## Sr<sub>3</sub>Pd<sub>4</sub>Bi<sub>4</sub> intermetallic (space group Immm, no. 71)
r2SCAN+rVV10 results
density ρ: 8.50 g/cm³

## La2WO6 (space group Pbca)
r2SCAN + spin-orbit coupling results
spin splitting of the valence band: 0.00 meV
spin-splitting parameter α of the valence band: 0.00 eV Å
energy separation of the spin-split conduction bands: 0.00 meV
CB spin-splitting coefficient α: 0.00 eV Å

## NbPd9Cu2 (space group P4/mmm)
r2SCAN meta-GGA results
incompressibility: 184 GPa

## YHf4Zn5 (space group P4/mmm)
r2SCAN meta-GGA results
bare Drude plasma energy: 2.46 eV
unscreened plasma energy (minimum over polarisation directions): 1.50 eV
lowest plasmon energy: 14.88 eV
solar absorptivity of the opaque material: 45 %
daylight transmittance of a 10 nm film: 19 %
hyperbolic window width: 0.00 eV